Simulation summary

RPBE ΔSCF on r2SCAN+rVV10 geometries run on Ru(0001) with a quarter monolayer of atomic oxygen adsorbed at hcp hollows in a (2×2) arrangement, W atom (in Cl4W; bonded to 4 Cl, and to O and 2 Ru of the surface) of reacted WCl6 (split into Cl4W (on O and Ru) and 2 × Cl (on Ru)), coverage 0.99 per nm² (remark: not checked against measurements; other products may be lower; less sure for a transition metal in a compound) finished: core-level W 4f7/2 binding-energy shift (relative to W bonded to 6 Cl in gaseous WCl6, after adding the adsorbate-free surface's work function) = -4.87 eV